Calculated properties

wurtzite AlN [P63mc], Mg on Al's site next to Si on Al's site, charge 0
functional: DFT-r2SCAN
Bader charge of Al (mean over 2 atoms 3.4 Å from the defect's centre): 2.40 e
Bader charge of Al (mean over 5 atoms 4.1 Å from the defect's centre): 2.40 e